Calculated properties

Q: What does GFN1-xTB (tight binding) give for Ga5AlP2As4 [R3] (+3.6% uniaxial strain along [1-100])?
A: The volume is 23 Å³/atom.